Calculated properties

Within r2SCAN meta-GGA, the bcc W Σ3 (112)[1$\bar{1}$0] coherent twin boundary with Ru at the boundary (substituting for W, 1.36 solute atoms per nm²) is found to have a closest Ru-W approach of 2.68 Å, a QTAIM (Bader) atomic charge of the Ru solute of -0.76 e and an expansion normal to the boundary relative to the clean boundary of -0.02 Å.